| Formula | Case | Functional | Remark | Result |
|---|---|---|---|---|
| amorphous SiO₂ with 4.1 OH groups per square nanometer | reaction O-SiPh(OMe)2* + H2O → O-SiPh(OH)(OMe)* + MeOH (co-reactant's ligand exchange; following O-H* + SiPh(OMe)3 → O-SiPh(OMe)2* + MeOH; the grafted Si is bonded to one O of the surface), 1.45 nm² supercell | transition-state theory on r2SCAN+rVV10 | this method missed its lab check on barriers; a higher saddle may lie on the way; one patch of a glass that a learned potential made | log₁₀ of the rate of crossing the barrier from the gas, per free site, in s⁻¹, at p = 1 Torr and T = 100 °C -5.4; log₁₀ of the rate of crossing the barrier from the gas, per free site, in s⁻¹, at p = 1 Torr and T = 200 °C -4.1; log₁₀ of the rate of crossing the barrier from the gas, per free site, in s⁻¹, at p = 1 Torr and T = 300 °C -3.2; log₁₀ of the rate of crossing the barrier from the gas, per free site, in s⁻¹, at p = 1 Torr and T = 400 °C -2.6; log₁₀ of the first-order rate constant for reaction from the adsorbed state, in s⁻¹, at 100 °C -2.2; log₁₀ of the first-order rate constant for reaction from the adsorbed state, in s⁻¹, at 200 °C 0.7 |
| slab of Si(111) whose top-layer atoms are each capped with one H | etch step (*Si)3Si• + HBr(g) → (*Si)3SiBr + H(g) (the dangling bond taking Br from HBr), cell area 1.15 nm² | transition-state theory on rev-vdW-DF2//r2SCAN+rVV10 | r2SCAN+rVV10 missed its lab check on barriers; semilocal DFT tends to lower or remove radicals' barriers | base-10 logarithm of the reaction rate in s⁻¹ per unoccupied site, starting from the gaseous reactant at 1 Torr and 25 °C 1.7; base-10 logarithm of the reaction rate in s⁻¹ per unoccupied site, starting from the gaseous reactant at 1 Torr and 250 °C 2.7; base-10 logarithm of the reaction rate in s⁻¹ per unoccupied site, starting from the gaseous reactant at 1 Torr and 600 °C 3.4; base-10 logarithm of the first-order rate constant in s⁻¹ for reaction of the adsorbed reactant at 25 °C 5.2; base-10 logarithm of the first-order rate constant in s⁻¹ for reaction of the adsorbed reactant at 250 °C 8.9; base-10 logarithm of the first-order rate constant in s⁻¹ for reaction of the adsorbed reactant at 600 °C 10.9 |